Simulation summary

r²SCAN+rVV10 with HSE06 band edges run on film of Na(111) [Im-3m] on HfSe2(0001) [P-3m1] (remark: this method failed a lab check: a barrier's change between two metals on one substrate) finished: electron Schottky barrier = 0.147 eV, hole Schottky barrier = 0.852 eV